{"formula": "a-SiO₂ after densification", "case": "one HF molecule, at one cell's bottleneck, in a ring of 10 Si and 10 O atoms, centred 2.1 Å from the nearest atom of the undisturbed glass, closest contact H to O 1.61 Å, at the transition state", "xc": "r²SCAN+rVV10", "remark": "the glass is a bond-switching model", "net charge of the molecule from Bader analysis [e]": -0.05, "internuclear distance of the molecule's bond [Å]": 0.954, "largest single-atom displacement of the glass network [Å]": 0.37, "strain energy of the glass network [eV]": 0.38}